Calculated properties

1. hydroxylated anatase TiO2(001), with 4.7 terminal OH per nm², surface O atom (bonded to Ti, and to Si of the adsorbate; accepting an H bond from O; 0.1 Å above the adsorbate-free surface's top heavy atom) beside the adsorbed product of the step O-H* + SiH(NMe2)3 → O-SiH(NMe2)2* + HNMe2, coverage 0.78 per nm²: PBEsol ΔSCF on r2SCAN+rVV10 geometries (remark: its lab check passed, but had no case like this; the real surface's full reconstruction is left out; the product may have lower forms) E$_B$(O 1s) (adsorbate-free surface E$_{vac}$ = 0, calibrated to one experimental line) 536.68 eV, ΔE$_B$(O 1s) relative to the substrate line 0.99 eV
2. low-cristobalite SiO$_2$ (101) facet terminated by single silanols at 4.9/nm², surface O atom (bonded to Si, and to Sc of the adsorbate; 0.4 Å below the adsorbate-free surface's top heavy atom) beside the adsorbed product of the step O-Sc(C5H5)2* + O3 → O-Sc(C5H5)(C5H5O3)* (earlier: ScCp3 binds at O-H and loses Cp as CpH), surface concentration Γ = 0.61 nm⁻²: r2SCAN ΔSCF on r2SCAN+rVV10 geometries (remark: its lab check passed, but had no case like this; the product may have lower forms) E$_B$(O 1s) (adsorbate-free surface E$_{vac}$ = 0, calibrated to one experimental line) 536.01 eV, ΔE$_B$(O 1s) relative to the substrate line -1.96 eV, O 1s BE shift from the substrate line (initial-state part only) -1.23 eV, final-state component of the O 1s CLS (referenced to the substrate line) -0.73 eV
3. hydroxylated wz-ZnO(0001) (5.6 μ-OH nm⁻²), surface O atom (bonded to H and Zn, and to Ga of the adsorbate; 0.6 Å above the adsorbate-free surface's top heavy atom) beside the adsorbed product of the step O-H* + GaCl3 → O-GaCl2* + HCl, surface concentration Γ = 0.92 nm⁻²: PBEsol ΔSCF on r2SCAN+rVV10 geometries (remark: its lab check passed, but had no case like this; the slab has an unscreened polarization field; the slab's own field lowers the top's lines by roughly 0.2 eV against the substrate's; the product may have lower forms) E$_B$(O 1s) (adsorbate-free surface E$_{vac}$ = 0, calibrated to one experimental line) 535.49 eV, ΔE$_B$(O 1s) relative to the substrate line 1.97 eV
4. clean m-HfO$_2$($\bar{1}$11), surface O atom (bonded to H and 2 Hf; donating an H bond to S; 0.1 Å above the adsorbate-free surface's top heavy atom) beside reacted MeSH (split into CH3S (on Hf) and H (on O)), surface concentration Γ = 0.76 nm⁻²: HSE06 ΔSCF on r2SCAN+rVV10 geometries (remark: its lab check passed, but had no case like this; other products may be lower) E$_B$(O 1s) (adsorbate-free surface E$_{vac}$ = 0, calibrated to one experimental line) 536.83 eV, ΔE$_B$(O 1s) relative to the substrate line 1.35 eV
5. a-InGaZnO$_4$ functionalized with OH at 6.9 groups/nm², O atom (in C2H7O3Sn; bonded to H and Sn) of the adsorbed product of the step O-Sn(OMe)3* + H2O → O-Sn(OH)(OMe)2* + MeOH (earlier: Sn(OMe)4 monomer binds at O-H and loses OMe as MeOH), surface concentration Γ = 0.86 nm⁻²: HSE06 ΔSCF on r2SCAN+rVV10 geometries (remark: its lab check passed, but had no case like this; one small patch, and a learned potential made the glass; the surface is metastable, as it has a lower form; the product may have lower forms) E$_B$(O 1s) (adsorbate-free surface E$_{vac}$ = 0, calibrated to one experimental line) 536.84 eV, ΔE$_B$(O 1s) relative to the substrate line 2.30 eV
6. bare alpha-Al$_2$O$_3$ (0001), surface O atom (bonded to Al, and to W of the adsorbate; 0.5 Å above the adsorbate-free surface's top heavy atom) beside the adsorbed product of the step WF5* → WF4* + F* (earlier: WF6 dissociates at its bond to F), surface concentration Γ = 0.73 nm⁻²: HSE06 ΔSCF on r2SCAN+rVV10 geometries (remark: its lab check passed, but had no case like this; the product may have lower forms; less sure, as electrons probably drifted into a level that the hole pulls down) E$_B$(O 1s) (adsorbate-free surface E$_{vac}$ = 0, calibrated to one experimental line) 537.56 eV, ΔE$_B$(O 1s) relative to the substrate line 2.33 eV
7. orthorhombic-phase Hf$_{0.5}$Zr$_{0.5}$O$_2$ with TiN(111) top and bottom electrodes and 5.6 O atoms added per nm², O atom (bonded to 2 Hf at 2.02 to 2.15 Å and 1 Zr at 2.03 Å; 3.1 Å from the defect's centre; 4.2 Å into the orthorhombic Hf0.5Zr0.5O2 from the electrode's outer plane that the polarization points away from) at Si on Zr's site (3.2 Å into the orthorhombic Hf0.5Zr0.5O2 from the electrode's outer plane that the polarization points away from) in a stack: PBEsol ΔSCF on r2SCAN geometries (remark: atoms' shifts narrowly missed their lab check; one small model of the interface; the oxide has a head-to-head domain wall; the oxide's binding energies are probably too high) O 1s BE (vs. E$_F$, calibrated to one measured line) 531.17 eV
8. clean m-ZrO$_2$($\bar{1}$11), O atom (in ClOS; bonded to S, and to Zr of the surface) of reacted SOCl2 (split into ClOS (on O and Zr) and Cl (on Zr)), surface concentration Γ = 0.75 nm⁻²: PBEsol ΔSCF on r2SCAN+rVV10 geometries (remark: its lab check passed, but had no case like this; other products may be lower) E$_B$(O 1s) (adsorbate-free surface E$_{vac}$ = 0, calibrated to one experimental line) 537.58 eV, ΔE$_B$(O 1s) relative to the substrate line 2.24 eV
9. Mo(110) with one threefold-site O atom per two top-layer Mo atoms (2×1 periodicity), O atom (in C12H27HfO3; bonded to C and Hf; one of 3 alike) of reacted Hf(OtBu)4 (split into C12H27HfO3 (on O) and C4H9O (on Mo)), surface concentration Γ = 0.55 nm⁻²: PBEsol ΔSCF on r2SCAN+rVV10 geometries (remark: its lab check passed, but had no case like this; other products may be lower) O 1s binding energy (referenced to the Fermi level, calibrated to one measured line) 530.96 eV
10. hydroxyl-terminated hexagonal La$_2$O$_3$(0001) with a surface OH density of 10.0 nm⁻², O atom (in HO2; bonded to O, and to 3 La of the surface) of the adsorbed product of the step OH* + H2O2 → OOH* + H2O, surface concentration Γ = 0.83 nm⁻²: HSE06 ΔSCF on r2SCAN+rVV10 geometries (remark: its lab check passed, but had no case like this; one of several forms of this termination; the surface is metastable, as it has a lower form; the product may have lower forms; a little less sure, as it converged slowly) E$_B$(O 1s) (adsorbate-free surface E$_{vac}$ = 0, calibrated to one experimental line) 535.23 eV
11. β-Si$_3$N$_4$(0001) (6.0 OH/nm², 6.0 NH/nm²), surface O atom (bonded to Si, and to Mo of the adsorbate; accepting an H bond from N; level with the adsorbate-free surface's top heavy atom) beside intact adsorbed MoF6, surface concentration Γ = 0.67 nm⁻²: r2SCAN ΔSCF on r2SCAN+rVV10 geometries (remark: its lab check passed, but had no case like this; the surface is metastable, as it has a lower form; a bond of the surface opens) E$_B$(O 1s) (adsorbate-free surface E$_{vac}$ = 0, calibrated to one experimental line) 537.15 eV
12. bare Pt(111), O atom (bonded to Ru) of intact adsorbed RuO4, coverage 0.94 per nm²: RPBE ΔSCF on r2SCAN+rVV10 geometries (remark: its lab check passed, but had no case like this; a charge-transfer final state, so the main line may lie higher) O 1s binding energy (referenced to the Fermi level, calibrated to one measured line) 529.20 eV
13. bare AlN (10$\bar{1}$0) substrate, O atom (bonded to C, and to Al of the surface; O-C 1.33 Å, O-surface Al 1.77 Å; one of 2 alike) of intact adsorbed Mo(CO)6, surface concentration Γ = 1.08 nm⁻²: PBEsol ΔSCF on r2SCAN+rVV10 geometries (remark: its lab check passed, but had no case like this; a bond of the surface opens) E$_B$(O 1s) (adsorbate-free surface E$_{vac}$ = 0, calibrated to one experimental line) 536.11 eV
14. amorphous Si2N2O with 1.7 NH2, 3.4 OH and 3.4 NH per nm², O atom (bonded to N of the surface) of reacted O2 (split into O (on N) and O (on Si)), coverage 0.85 per nm²: HSE06 ΔSCF on r2SCAN+rVV10 geometries (remark: its lab check passed, but had no case like this; one small patch, and a learned potential made the glass; the surface is metastable, as it has a lower form; other products may be lower; less sure, as electrons probably drifted into a level that the hole pulls down) E$_B$(O 1s) (adsorbate-free surface E$_{vac}$ = 0, calibrated to one experimental line) 538.31 eV, ΔE$_B$(O 1s) relative to the substrate line 1.99 eV